Simulation summary

## ordered W₀.₅Mo₀.₅Si₂ [C2/m, monoclinic]
PBE results
DOS within ~0.2 eV of EF: 0.088 states/eV per atom
polycrystalline shear modulus in the Voigt-Reuss-Hill approximation: 184.6 GPa
Hill Young's modulus EH: 429.2 GPa

## NiCoRu₂ [Pmmm, orthorhombic]
PBEsol results
ν_VRH: 0.277
longitudinal wave speed cL in a polycrystal: 6.641 km/s
polycrystalline shear wave velocity: 3.688 km/s
θD from elastic constants: 536.1 K

## InGaP2 [R-3m]
PET-OMat-S (machine-learned potential) results
cell volume per atom: 19.1 Å3/atom

## PtRu [R3̄m, rhombohedral], Pd dopant on a Ru site (Pd_Ru), under +1% of biaxial strain in the (0001) plane ({111} on the underlying cubic axes), 1 in 16
PBEsol results
unit-cell parameter a: 2.746 Å
cell parameter along the c axis: 13.20 Å
average distance from the dopant site to its 12 nearest neighbors: 2.762 Å
ΔV/V (per-atom volumes): 0.061 %

## InAl2As2Sb [Imm2], (100) surface, 8.4 Å film
PBEsol results
E_vac − E_CBM: 4.10 eV

## ordered W₀.₈Mo₀.₂ [C2/m, monoclinic], (100) face, 6.4 Å film
r²SCAN+rVV10 results
remark: doubtful: it includes the strain energy of another functional's geometry
E_surf: 4.24 J m⁻²

## SnBaS₂ [P2₁/c, monoclinic], (010) face, 18.1 Å film
HSE06@PBE results
calculated electronic band gap: 2.51 eV
lab value: bulk SnBaS2 (monoclinic, P21/c): band gap = 2.4 eV

## ordered Hf₀.₂₅Zr₀.₇₅N [Pm3̄m, cubic]
r²SCAN results
incompressibility: 271 GPa

## GaAlMn₆C₂ [Fm3̄m, cubic]
MACE-MPA-0 (machine-learned potential) results
cell volume per atom: 11.4 Å3/atom

## HfSnS4 [Imma], (110) surface, 10.2 Å film
PBEsol results
E_surf: 0.42 J m⁻²

## Cd₈SSeTe₆ [Pmm2, orthorhombic]
PBE results
unit-cell parameter a: 4.585 Å
unit cell dimension b: 18.37 Å
cell parameter along the c axis: 6.458 Å

## Zn4SnSiO8 [I-4], neutral Zn vacancy, 28-atom cell
PBEsol results
mean outward relaxation of the nearest neighbours around the defect: 0.101 Å
maximum host-atom displacement Δr_max: 0.221 Å

## CdAuSb [F4̄3m, cubic], neutral Sb vacancy (V_Sb), 24-atom cell
LDA results
DOS within ~0.4 eV of EF: 0.339 states/eV per atom

## TaSiAs [P4/nmm, tetragonal], (100) face, 8.7 Å film
PBEsol results
E_surf: 2.14 J m⁻²

## Sn₂RbAsBr₂ [P6̄m2, hexagonal], S dopant on a Br site (S_Br), 1 in 8
PBE results
remark: doubtful
energy of substitution: 1.03 eV

## NiW [P4/mmm, tetragonal], (110) face, 5.6 Å film
PBE results
DOS within ~0.2 eV of EF: 1.047 states/eV per atom

## AgReO4 [I41/a], (001) surface, 8.7 Å film
PBE results
E_vac − E_CBM: 5.25 eV

## Nb₄K₂RbCsO₁₂ [I4/mmm, tetragonal]
MACE-MPA-0 (machine-learned potential) results
polycrystalline shear modulus in the Voigt-Reuss-Hill approximation: 102.3 GPa
Hill Young's modulus EH: 252.7 GPa
max. Γ phonon freq. (computed cell): 780.1 1/cm
ν_VRH: 0.235
longitudinal wave speed cL in a polycrystal: 7.547 km/s
polycrystalline shear wave velocity: 4.441 km/s

## Au₃AsS₃ [R3c, rhombohedral], Pb dopant on an As site (Pb_As), 1 in 4
PBEsol results
unit-cell parameter a: 10.47 Å
cell parameter along the c axis: 9.224 Å
average distance from the dopant site to its 3 nearest neighbors: 2.728 Å
ΔV/V (per-atom volumes): 1.141 %

## ferroelectric LiNbO3 [R3c], W substituting for Nb, 1 in 8
PBEsol results
remark: doubtful
total magnetization of the cell: 0.333 Bohr magnetons
highest spin moment of any atom: 0.131 Bohr magnetons

## Al₂Ti [Cmmm, orthorhombic], (100) face, 3.9 Å film
r²SCAN+D3(BJ)-ATM results
DOS within ~0.2 eV of EF: 0.673 states/eV per atom

## tetragonal ZrO₂, (100) face, 9.0 Å film
PBEsol results
E_vac − E_CBM: 2.27 eV
lab value: ZrO2 (phase not stated): electron affinity = 2.07 eV

## TaLi₂SbO₆ [R3̄, rhombohedral], (112̄0) face, 7.8 Å film
PBE results
IP: 7.16 eV

## WZrC₂ [R3̄m, rhombohedral], vanadium dopant on a Zr site, 1 in 7
PBEsol results
energy of substitution: 1.79 eV